According to WC, ordered TaSi0.5Ge0.5 in Pmm2 (+1.5% [010] uniaxial strain, lateral dimensions fixed) has a density of states N(E) averaged over approximately EF ± 0.2 eV of 0.361 states/eV per atom and a Fermi velocity averaged over the Fermi surface of 6.993 10⁵ m/s.
At the r2SCAN level, Ni3Sn2Sb2 in C2/m (+2% equibiaxial strain in (001)) shows a density of states N(E) averaged over approximately EF ± 0.2 eV of 0.416 states/eV per atom, a ΔE vs. the undeformed cell of 7.360 meV per atom and an average in-plane stress (tensile positive) of 3.143 GPa.
At the MS2 level, NbSiC2 in R3m shows a density of states N(E) averaged over approximately EF ± 0.2 eV of 0.440 states/eV per atom and a Fermi velocity averaged over the Fermi surface of 3.389 10⁵ m/s.
At the LDA (VWN) level, Zr4WC5 in R-3m (+2% biaxial strain parallel to (0001), zero out-of-plane strain) shows a density of states N(E) averaged over approximately EF ± 0.2 eV of 0.250 states/eV per atom.